Calculations on tetragonal Rh9CrV2 (P4/mmm) (on the lattice of V2CrCo9) with HSE06 hybrid DFT yield a calculated band gap of 0.00 eV. Calculations on monoclinic Te (tellurium) (C2/c) with HSE06+D3(BJ) yield a calculated band gap of 0.43 eV. In the lab, Te (P3121) shows a band gap of 0.34 eV (300 K). With HSE06 hybrid DFT, we obtain for tetragonal ordered In0.75Ga0.25Sb (I-42m) a calculated band gap of 0.32 eV. Calculations on orthorhombic AgC2N3 (silver(I) dicyanamide) (Pnma) (-1.2% biaxial strain in the (100) plane) with GGA-PBEsol yield a calculated band gap of 3.23 eV. With PBEsol+SOC, we obtain for orthorhombic CoIr2Y2 (Immm) a calculated band gap of 0.00 eV. Calculations on monoclinic CoCs2SeSF (Cm) with BEEF-vdW yield a calculated band gap of 0.88 eV. With optPBE-vdW, we obtain for tetragonal MoTa7 (P4/mmm) a calculated band gap of 0.00 eV. Calculations on tetragonal ordered AlP0.2As0.4Sb0.4 (I-4m2) (on the lattice of Ga5PAs2Sb2) with M11-L yield a calculated band gap of 1.73 eV.